[r2SCAN with hybrid band edges] Ti0.8Sr0.2O1.8 on 4H-SiC (remark: a learned potential made the glass): valence band offset (VBO, hole barrier) = 2.131 eV
[DFT-r2SCAN] Bi replacing Ge or Si at the interface between Ge and the Si(001) substrate, 1.69×10¹⁴ per cm²: relative energy when substituting for Ge in the bulk-like region of Ge (main interface site = 0) = 0.09 eV